Calculated properties

the reaction Ni(Cp)* → Ni(cyclo[CCHCHCHCH])* + H* on Si-terminated NiSi2(111) precovered with 15.6 Ni per nm² (1.15 nm² cell) was studied in optB88-vdW//rev-vdW-DF2 (remark: the same calculation in rev-vdW-DF2 missed its lab check on clean surfaces' barriers), where its energy barrier for the surface reaction from the adsorbed initial state equals 1.04 eV and its reverse activation barrier from the separately adsorbed products equals 0.17 eV.
Within r²SCAN+rVV10, ferroelectric orthorhombic (Pca2_1) Hf0.5Zr0.5O2(111) sandwiched between short-circuited Pt(111) electrodes (6 cation planes thick, ordered alloy, fcc Pt strained to fit the film, abrupt single-domain model, polarization counted from cubic fluorite, with 1/2 O removed for each outermost cation at its top interface, polarized away from the top interface, planes counted from the interface that the polarization points away from) (remark: not checked against measurements) is found to have a layer-resolved density of states at EF for cation layer 1 of 0.041 per eV per cation, a layer-resolved density of states at EF for cation layer 2 of 0.0023 per eV per cation, a layer-resolved density of states at EF for cation layer 3 of 0.00011 per eV per cation, a layer-resolved density of states at EF for cation layer 4 of 0.00014 per eV per cation, a layer-resolved density of states at EF for cation layer 5 of 0.0023 per eV per cation and a layer-resolved density of states at EF for cation layer 6 of 0.030 per eV per cation.
the gas-phase proton-transfer reaction Al(CH3)I2 + HI → AlI3 + CH4 was studied in transition-state theory with Eckart tunneling on ωB97M-V//ωB97X-D3(BJ) (remark: this method missed its lab check on rates), where its log10 of the high-pressure-limit rate constant (cm³ molecule⁻¹ s⁻¹) at 100 °C equals -18.4, its log10 of the high-pressure-limit rate constant (cm³ molecule⁻¹ s⁻¹) at 200 °C equals -17.5, its log10 of the high-pressure-limit rate constant (cm³ molecule⁻¹ s⁻¹) at 300 °C equals -16.9 and its log10 of the high-pressure-limit rate constant (cm³ molecule⁻¹ s⁻¹) at 400 °C equals -16.4.
An O atom (bonded to 2 Ga and 1 Zn; to 1 Ga and 2 Zn without the defect; 3.42 Å from the defect) at interstitial H (charge +1; as a hydroxyl; nearest metals Ga at 2.3 Å, Ga at 2.6 Å, Ga at 2.7 Å, Ga at 3.1 Å and Ga at 3.3 Å) in Ga-Zn-O in the amorphous phase (Ga:Zn at. ratio 2:1) was studied in r2SCAN (remark: such values missed their lab check; a learned potential made the glass; includes a lasting rearrangement of the glass), where its C_Q (e²qQ/h) of ¹⁷O equals 6.16 MHz and its electric field gradient asymmetry parameter equals 0.42.
Within ωB97M-V//ωB97X-D3(BJ), the gas-phase protolysis In(CH3)F2 + HF → InF3 + CH4 is found to have an Eckart tunnelling factor κ at 100 °C for the highest TS of 2.9, an Eckart tunnelling factor κ at 200 °C for the highest TS of 1.9, an Eckart tunnelling factor κ at 300 °C for the highest TS of 1.5 and an Eckart tunnelling factor κ at 400 °C for the highest TS of 1.4.
layered hexagonal AlN alloyed with Zn and Zr (8.33% and 8.33% of the cation sublattice, respectively), flat layers imposed (lattice-matched in plane to wurtzite (0001), biaxially strained by -2%, one SQS supercell (Al40Zn4Zr4N48)) was studied in r2SCAN (remark: not checked against measurements), where its lattice constant a equals 3.105 Å and its unit-cell parameter c equals 4.719 Å.
the reaction H2O* → OH* + H* on Al/Cu-terminated η2-CuAl(001) (axes b < c < a) was studied in harmonic transition-state theory on optB88-vdW//rev-vdW-DF2 (remark: the same calculation in rev-vdW-DF2 missed its lab check on barriers), where its log₁₀ of the forward rate constant kf (s⁻¹) at 200 °C equals 10.7, its log₁₀ of the forward rate constant kf (s⁻¹) at 300 °C equals 11.1, its log₁₀ of the forward rate constant kf (s⁻¹) at 400 °C equals 11.3, its log10 of the site-normalized backward rate constant in s⁻¹ at unit coverages, 300 °C equals 1.1 and its common logarithm of the reaction probability per molecule striking the surface from the gas at 300 °C equals 0.0.
Within rev-vdW-DF2, O3 adsorbed on Ru(0001) precovered with 1.3 chd per nm² (1.59 nm² cell, chd: 1,3-cyclohexadiene) (remark: includes a transfer of charge that depends on the cell, and is probably overstated; an adsorbed state may be short-lived; only a state on top of the layer, and a chemisorbed one may have been missed; it may split as it lands; the search may have missed a lower arrangement of the layer) is found to have a net Bader charge of the adsorbate of -0.53 e, a ΔΦ_ads of 0.93 eV and a highest harmonic wavenumber of the adsorbate of 1009 1/cm.
Ag diffusing by the vacancy mechanism in iridium monosilicide (IrSi) (#62) (substitutional on the Si site, paired with a Si vacancy, b < a < c setting) was studied in RPBE on r²SCAN geometries (remark: not checked against measurements), where its Eb(solute–vacancy), with Eb > 0 for attraction equals 0.54 eV.
a free-standing (100) film of 6 cation layers cut from antipolar orthorhombic (Pbca) ZrO2 (indexed on a 10.1 × 5.3 × 5.1 Å cell, with 1 × (3 O replaced by 2 N) on each face per 27 Å² cell) was studied in r²SCAN+rVV10 (remark: not checked against measurements; the bare film is only metastable), where its ΔE_rxn for the bare film reacting with NH3 to release H2O, per 3 O exchanged for 2 N (negative = exothermic) equals 5.046 eV and its IP − IP_bare (each from the bulk valence band edge and averaged over both faces) equals -1.64 eV.
Within HISS, Ga on P's site in zinc-blende GaP (F-43m) (net spin 1 μB at charge -1 and 0 μB at charge -2) (remark: this method missed its lab check) is found to have a transition level ε(-1/-2) measured from the VBM of 1.41 eV and a transition level ε(-1/-2) measured down from the CBM of 1.13 eV.
Within r²SCAN ΔSCF on r²SCAN+rVV10 geometries, a C atom (in C4H10BO2; bonded to 3 H and C; one of 2 alike) of the adsorbed product of the step O-H* + B(OEt)3 → O-B(OEt)2* + EtOH on hydroxylated α-cristobalite SiO2(101) (single silanols, 4.9 OH/nm²) (coverage = 0.61/nm2) (remark: its lab check passed, but had no case like this; the product may have lower forms) is found to have a binding energy Eb of the carbon 1s level with respect to the vacuum level of the surface without adsorbates (calibrated to one measured line) of 290.31 eV.
a freestanding HfO2 membrane with (010) faces and 6 cation layers, derived from the centrosymmetric Pbcn polymorph (indexed with a = 4.9 Å, b = 5.7 Å, c = 5.2 Å, coverage of 1 H2O per 25 Å² on each surface) was studied in r²SCAN+rVV10 (remark: not checked against measurements; it may have no barrier to the lower form; only metastable), where its mean QTAIM charge of the cations in cation plane 1 from the surface (top and bottom averaged) equals 2.62 e, its mean QTAIM charge of the cations in cation plane 2 from the surface (top and bottom averaged) equals 2.66 e and its mean QTAIM charge of the cations in cation plane 3 from the surface (top and bottom averaged) equals 2.66 e.
The O atom (of those within 4 Å) whose 1s level changes most at an O vacancy (charge 0) in amorphous InGaZnO4 cooled from the melt at 270 K/ps was studied in LAK with a full core hole on r²SCAN geometries (remark: such values missed their lab check; a learned potential made the glass; some sites may ionize in a larger cell; some sites aren't minima in HSE06; some sites include a lasting rearrangement of the glass), where its shift in the O K-edge absorption threshold from that of the same atom with no defect, average of the 3 sites with bonds to 2 indium and 2 zinc atoms equals -0.22 eV, its edge-onset shift of the O K-edge X-ray absorption, same atom with versus without the defect, mean over 4 sites bonded to 3 In equals -0.38 eV, its O K-edge XANES onset-energy shift relative to the defect-free host at the same atom, averaged over the 3 sites coordinated by 1 In, 1 Ga and 1 Zn equals -0.43 eV, its site-averaged oxygen K-edge X-ray absorption centroid shift (32 sites, each referenced to the same atom without the defect) equals -0.05 eV, its shift in the center of gravity of the O K-edge absorption spectrum relative to the same atom in the defect-free structure, lowest value among 32 sites equals -0.42 eV and its highest value over 32 sites of the oxygen K-edge X-ray absorption centroid shift, referenced to the same atom without the defect equals 0.29 eV.
the gas-phase abstraction Co(EtCp)2 + CH3 → Co(cyclo[C(CH2CH2)CHCHCHCH])(EtCp) + CH4 was studied in transition-state theory with Eckart tunneling on ωB97M-V//ωB97X-D3(BJ) (remark: not checked against measurements), where its log₁₀ reaction probability per collision (100 °C, high-pressure limit) equals -10.5, its log₁₀ reaction probability per collision (200 °C, high-pressure limit) equals -9.4, its log₁₀ reaction probability per collision (300 °C, high-pressure limit) equals -8.6 and its log₁₀ reaction probability per collision (400 °C, high-pressure limit) equals -8.0.
The reaction Se-Se + H2S → Se-SH + H-Se of one molecule with one Se-Se bond in amorphous GeSe2 (at one 2.34 Å bond picked for a low transition state, with the attacked Se bonded to 1 Se and 1 Ge, and the leaving Se to 1 Se and 1 Ge at an angle of 102° to the bond) was studied in PBE0-D3(BJ) on r²SCAN+rVV10 geometries (remark: a learned potential made the glass), where its calculated electronic gap of the cell at k = 0 before the gas molecule enters equals 2.39 eV, its calculated Γ-point band gap of the supercell in the pre-reaction complex equals 2.40 eV, its calculated zone-centre energy gap of the cell at the reaction's saddle point equals 2.23 eV and its calculated product-state energy gap of the cell at the Gamma point equals 2.43 eV.
A Cl atom (bonded to In of the surface) of the adsorbed product of the step TiCl4 → TiCl3* + Cl* on bare InAs(110) (coverage 0.64 per nm²) was studied in r²SCAN ΔSCF on r²SCAN+rVV10 geometries (remark: its lab check passed, but had no case like this; the product may have lower forms), where its binding energy Eb of the chlorine 2p3/2 level with respect to the vacuum level of the surface without adsorbates (calibrated to one measured line) equals 202.38 eV.
the dissociation of adsorbed Al(CH3)3 into adsorbed Al(CH3)2 and CH3 on the Al/Ir-terminated IrAl(110) surface bearing 9.8 F atoms per nm² (lateral cell area: 1.02 nm²) was studied in harmonic transition-state theory on RPBE//rev-vdW-DF2 (remark: the layer has a lower arrangement that the search missed; the surface itself rearranges; the layer rearranges into a higher form than its reference, and a lower one may exist; the search may have missed a lower arrangement of the layer; may include a further rebuilding of the surface; an earlier saddle may be higher), where its log10 of the reactive sticking probability at 300 °C, assuming no blocking by the layer equals -1.5.
Within r²SCAN+rVV10, HCOOH on hydroxylated β-Ga2O3(010) with 5.8 μ1-OH and 5.8 bridging OH per nm² (molecular adsorption, coverage 0.73 nm⁻²) (remark: partly dissociated, with a bond stretched by over 18%; at best metastable, as a reacted form is lower in r2SCAN+rVV10) is found to have a shortest O-Ga bond length between adsorbate and surface of 2.12 Å, a minimum H···O distance of the O–H···O hydrogen bonds donated by the adsorbate of 1.27 Å, a largest-magnitude change in O-H bond length on adsorption (signed) of 0.180 Å, a largest-magnitude change in C-O bond length on adsorption (signed) of -0.082 Å and a largest-magnitude change in C-H bond length on adsorption (signed) of 0.002 Å.
Within r²SCAN+rVV10, the band of the scissor of BH2 bonded to C and Si (one mode per cell) at the reacting site after the step BH3(g) → BH2* + H* (at the two atoms of one dimer (bare Si and bare C)) on clean Si(001)-2×1 (2.4 nm² cell) (remark: not checked against measurements; the product may have lower forms) is found to have an out-of-plane IR intensity per cell of 9.6 km/mol.
Within LAK + Landauer transport, fcc Cu Σ7 (111) twist boundary with H (solute in interstitial positions, 0.86 per nm² of boundary area) (remark: the same calculation in r2SCAN missed its lab check on pure metals' clean boundaries; the solute changed the boundary's structure; may not be converged) is found to have an increase in resistance-area product over the clean boundary of 0.005 fΩ m², a resistance-area product of 0.110 fΩ m², a mean reflection coefficient for electrons of 10.9 % and a conductance per area from the Landauer formula of 0.9939 ×10¹⁵ S/m².
The vacancy next to a Li interstitial in germanium (Ge) (spin state with total moment 2 μB for defect charge -1 and 1 μB for defect charge -2) was studied in HISS (remark: the spin is unsure; such values missed their lab check), where its effective phonon energy at charge -1, -1/-2 configuration coordinate equals 12 meV, its energy released on relaxing charge state -2 from the equilibrium geometry of charge state -1 to its own equals 0.28 eV, its HR factor, q = -2, starting at the q = -1 geometry equals 18, its effective phonon energy at charge -2, -1/-2 configuration coordinate equals 15 meV and its luminescence band width at 0 K for capture of an electron by the defect with charge -1 equals 0.14 eV.
H3PO4-assisted hydrolysis of the Si–N bond in the silicon nitride cluster model SiF3-NHSiF3 in aqueous solution (3 additional explicit H₂O, etchant at 1 mol L⁻¹, associative reaction path) was studied in ωB97M-V/C-PCM//B3LYP-D4 (remark: this method missed its lab check; ωB97M-V's Si-N barriers are far below those from measured etch rates), where its overall free-energy barrier ΔG‡ (25 °C, largest climb from the reactants or any earlier minimum) equals 46.3 kJ mol⁻¹ and its log₁₀(k_TST/s⁻¹) per bond (25 °C, [etchant] = 1 M) equals 4.7.
Within HSE06, a F-for-C substitution next to a Sc-for-Si substitution in 4H-silicon carbide (4H polytype, charge -1, spin 1/2, on the hexagonal site of Si and the quasi-cubic site of C, about Cs symmetry, nucleus: C with 4 Si at 1.88 to 1.89 Å, 6.36 Å from the atom with the most spin, mean of 2 alike) is found to have an A_iso(¹³C) of 12.5 MHz, a dipolar part of the ¹³C hyperfine interaction, (A∥ − A_iso)/2 of 0.88 MHz, a N↑ − N↓ in the atom's Voronoi cell of 0.011 electrons, an atomic s spin population ρs (PAW sphere) of 0.002 electrons and a PAW-sphere p spin population of the atom of 0.004 electrons.
An In atom (neighbours O at 2.13, 2.14, 2.15, 2.15, 2.27 and 2.51 Å; nearest metal In at 3.24 Å; 2.68 Å from the defect) at interstitial H (charge +1; as a hydroxyl; nearest metals In at 2.6 Å, In at 2.7 Å, In at 2.7 Å, In at 2.8 Å and In at 2.9 Å) in In-Zn-O in the amorphous phase (In:Zn at. ratio 1:1) was studied in LAK on r²SCAN geometries (remark: such values missed their lab check, which had only other elements; a learned potential made the glass), where its ¹¹⁵In nuclear quadrupole coupling constant (C_Q) equals 224 MHz and its electric field gradient asymmetry parameter equals 0.55.
the SnO2 model cluster Sn(OH)3-OSn(OH)3 at the first transition state of its tin–oxygen bond cleavage by HF in aqueous medium (6 further explicit waters, etchant at 1 mol/L, a path on which the metal first binds the new group; at this point: Sn-F forms and 2 H transfers) was studied in ωB97M-V/SMD//B3LYP-D4, where its Wiberg bond order between the central Sn and the leaving O equals 0.42, its net atomic charge of the tin centre from intrinsic atomic orbitals equals 1.97 e, its intrinsic atomic orbital (IAO) charge of the departing oxygen equals -0.86 e and its Wiberg bond order (WBO) of the forming tin–fluorine bond equals 0.04.
Within r2SCAN, the R3m phase of InGaZnO4 with titanium impurities occupying 4% of the zinc lattice sites (4.9×10²⁰ per cm³) (Ga/Zn layer-ordered crystal, periodic neutral dopants, pristine r2SCAN cell, no SOC) (remark: not checked against measurements) is found to have an εF − εc for the undoped host with a jellium background at matched electron concentration of 1.140 eV.
A Ge-for-Ga substitution next to a Mg-for-Ga substitution in gallium nitride (GaN) (net charge 0 e) was studied in r2SCAN (remark: such values missed their lab check), where its ΔEB(N 1s) w.r.t. perfect bulk (initial-state approx., 1 atom, 1.1 Å from defect center) equals -0.09 eV, its mean initial-state N 1s binding energy shift of 2 atoms at 2.5 Å from the defect centre, relative to the pristine crystal equals 0.58 eV, its mean initial-state N 1s binding energy shift of 2 atoms at 2.6 Å from the defect centre, relative to the pristine crystal equals -0.79 eV, its ΔEB(N 1s) w.r.t. perfect bulk (initial-state approx., 1 atom, 3.3 Å from defect center) equals 0.58 eV and its ΔEB(N 1s) w.r.t. perfect bulk (initial-state approx., 1 atom, 3.4 Å from defect center) equals -0.83 eV.
the reaction H2O* + O* → 2 OH* on Al-terminated NiAl(100) was studied in RPBE//rev-vdW-DF2 (remark: no saddle, as the path falls straight to the products), where its maximum energy along the proposed reaction path, relative to the separately adsorbed reactants equals 0.05 eV.
Within harmonic transition-state theory on optB88-vdW//rev-vdW-DF2, the surface reaction C2H6* → C2H5* + H* over θ-CuAl2(101) (Al/Cu termination) (remark: the same calculation in rev-vdW-DF2 missed its lab check on barriers) is found to have a log₁₀ of the forward rate constant kf (s⁻¹) at 200 °C of -4.4, a log₁₀ of the forward rate constant kf (s⁻¹) at 300 °C of -1.7, a log₁₀ of the forward rate constant kf (s⁻¹) at 400 °C of 0.2, a log10 of the site-normalized backward rate constant in s⁻¹ at unit coverages, 300 °C of 0.7 and a common logarithm of the reaction probability per molecule striking the surface from the gas at 300 °C of -13.3.
the Ti_Mo defect in freestanding single-layer 2H-MoS2 at −2% biaxial strain was studied in dielectric-dependent range-separated hybrid r²SCAN, where its stable charge state at midgap Fermi level equals -1 e, its highest thermodynamically stable charge state equals 1 e and its smallest stable q (signed) equals -2 e.
A F interstitial in molybdenum phosphide (MoP) (#187) (in 1 bar HF + 1 bar H2, provided no compound precipitates) was studied in PBEsol on rescaled r²SCAN geometries (remark: not checked against measurements), where its log10 of the equilibrium concentration of dissolved F in atoms per host atom at 100 °C equals -57.8, its log10 of the equilibrium concentration of dissolved F in atoms per host atom at 400 °C equals -34.3 and its log10 of the equilibrium concentration of dissolved F in atoms per host atom at 800 °C equals -23.4.